We ran r2SCAN meta-GGA on Ac3O9Rh2Sc in #164 and found that its minimum rhodium–oxygen bond distance d_min is 1.98 Å, its minimum scandium–oxygen bond distance d_min is 2.03 Å and its minimum actinium–oxygen bond distance d_min is 2.77 Å.

When O8OsP2Tl in #147 is calculated with r2SCAN meta-GGA, the minimum phosphorus–oxygen bond distance d_min is 1.48 Å, the minimum osmium–oxygen bond distance d_min is 1.94 Å and the minimum thallium–oxygen bond distance d_min is 3.00 Å.

When DyAgSe2 in P212121 is calculated with r2SCAN meta-GGA, the minimum silver–selenium bond distance d_min is 2.71 Å and the minimum dysprosium–selenium bond distance d_min is 2.85 Å.

We ran r2SCAN meta-GGA on CoGa4LaPd2 in #166 and found that its minimum cobalt–gallium bond distance d_min is 2.52 Å, its minimum palladium–gallium bond distance d_min is 2.56 Å and its minimum lanthanum–gallium bond distance d_min is 3.13 Å.

When NbV4Sn in F-43m is calculated with r2SCAN meta-GGA, the nearest-neighbour V–V distance is 2.48 Å, the minimum niobium–vanadium bond distance d_min is 2.96 Å and the minimum vanadium–tin bond distance d_min is 2.97 Å.

When AlCuPdZr in #186 is calculated with r2SCAN meta-GGA, the minimum copper–aluminum bond distance d_min is 2.56 Å, the minimum palladium–aluminum bond distance d_min is 2.56 Å and the minimum zirconium–copper bond distance d_min is 2.74 Å.

We ran r²SCAN+U+rVV10 on CsI4KNi in #11 and found that its minimum nickel–iodine bond distance d_min is 2.58 Å, its minimum potassium–iodine bond distance d_min is 3.54 Å and its minimum cesium–iodine bond distance d_min is 3.80 Å.

We ran r2SCAN meta-GGA on NaGe (sodium germanide) in #15 and found that its nearest-neighbour Ge–Ge distance is 2.52 Å and its minimum sodium–germanium bond distance d_min is 2.87 Å.

When Pt6TiY in #123 is calculated with r2SCAN meta-GGA, the nearest-neighbour Pt–Pt distance is 2.74 Å, the minimum titanium–platinum bond distance d_min is 2.74 Å and the minimum yttrium–platinum bond distance d_min is 2.84 Å.

We ran r2SCAN meta-GGA on Cl2F2K2Zn in #139 and found that its minimum zinc–fluorine bond distance d_min is 2.14 Å, its minimum zinc–chlorine bond distance d_min is 2.37 Å and its minimum potassium–fluorine bond distance d_min is 2.83 Å.

When C13H15F5OZn in #2 is calculated with r²SCAN+rVV10, the minimum hydrogen–carbon bond distance d_min is 1.09 Å, the minimum carbon–fluorine bond distance d_min is 1.33 Å, the nearest-neighbour C–C distance is 1.38 Å, the minimum carbon–oxygen bond distance d_min is 1.43 Å and the minimum zinc–carbon bond distance d_min is 1.92 Å.

When Mg5ZrPd4 in P4/mmm is calculated with r2SCAN meta-GGA, the minimum magnesium–palladium bond distance d_min is 2.73 Å and the nearest-neighbour Zr–Zr distance is 3.11 Å.

We ran r2SCAN meta-GGA on ScMg5Ag6 in Immm and found that its minimum magnesium–silver bond distance d_min is 2.86 Å and its minimum scandium–silver bond distance d_min is 2.89 Å.

We ran r²SCAN+rVV10 on BiSnSr in #8 and found that its nearest-neighbour Sn–Sn distance is 2.91 Å, its nearest-neighbour Bi–Bi distance is 3.23 Å and its minimum strontium–tin bond distance d_min is 3.37 Å.

We ran r2SCAN meta-GGA on AlRuTi in #63 and found that its minimum titanium–ruthenium bond distance d_min is 2.58 Å and its minimum ruthenium–aluminum bond distance d_min is 2.63 Å.

We ran r2SCAN meta-GGA on YMgPt2 in P4/mmm and found that its minimum magnesium–platinum bond distance d_min is 2.89 Å and its minimum yttrium–platinum bond distance d_min is 2.89 Å.

When CaK2S4Sn in #121 is calculated with r²SCAN+rVV10, the minimum tin–sulfur bond distance d_min is 2.42 Å, the minimum calcium–sulfur bond distance d_min is 2.76 Å and the minimum potassium–sulfur bond distance d_min is 3.19 Å.

We ran r²SCAN+rVV10 on MgIn2SnBr6 in R3 and found that its minimum magnesium–bromine bond distance d_min is 2.65 Å, its minimum tin–bromine bond distance d_min is 2.93 Å and its minimum indium–bromine bond distance d_min is 3.27 Å.

We ran r2SCAN meta-GGA on AcF8Hg2 in #97 and found that its minimum mercury–fluorine bond distance d_min is 2.14 Å and its minimum actinium–fluorine bond distance d_min is 2.51 Å.

We ran r²SCAN+U on CuLa2O6Ru in #2 and found that its minimum ruthenium–oxygen bond distance d_min is 1.95 Å, its minimum copper–oxygen bond distance d_min is 1.98 Å and its minimum lanthanum–oxygen bond distance d_min is 2.33 Å.

We ran r2SCAN meta-GGA on InLiO8Se2 in #12 and found that its minimum selenium–oxygen bond distance d_min is 1.60 Å, its minimum lithium–oxygen bond distance d_min is 1.98 Å and its minimum indium–oxygen bond distance d_min is 2.13 Å.

We ran r2SCAN meta-GGA on AgZn2Zr3 in #123 and found that its minimum zirconium–zinc bond distance d_min is 2.86 Å and its minimum zirconium–silver bond distance d_min is 2.99 Å.

We ran r²SCAN+U+rVV10 on Cl4NaNi in #2 and found that its minimum nickel–chlorine bond distance d_min is 2.24 Å and its minimum sodium–chlorine bond distance d_min is 2.73 Å.

When Ba2NaNi3O6 in #12 is calculated with r²SCAN+U, the minimum nickel–oxygen bond distance d_min is 1.84 Å, the minimum sodium–oxygen bond distance d_min is 2.37 Å and the minimum barium–oxygen bond distance d_min is 2.73 Å.